{"formula": "4H-carborundum", "sg": "P63mc, hexagonal", "case": "aluminum-on-carbon substitution, 4H polytype, hexagonal (h) C site, charge -1, no free-carrier scattering, 1e20 defects/cm³, 300 K, relaxation-time approximation", "xc": "HSE06 (partly with r2SCAN force constants) + T-matrix and Boltzmann transport", "remark": "the same calculation in r2SCAN missed its lab check on dopants that give free carriers; the defect's scattering is probably a little low; from a small supercell, whose images affect the defect strongly", "50% accumulation frequency of the lattice thermal conductivity [THz]": 2.6, "mean free path below which phonons carry 50% of the heat [nm]": 1800}